Within rev-vdW-DF2, CCCC(CF2)O on η2-CuAl(001) with mixed Al/Cu termination (cell axes ordered b < c < a) is found to have a shortest C-Al distance (adsorbate C, surface Al) of 1.93 angstrom, a shortest C-Cu distance (adsorbate C, surface Cu) of 2.18 angstrom, a shortest O-Al distance (adsorbate O, surface Al) of 1.80 angstrom, a d_max(C-C) within the adsorbate of 1.49 angstrom, a carbon–oxygen bond length in the adsorbate of 1.32 angstrom and a carbon–fluorine bond length in the adsorbate of 1.38 angstrom.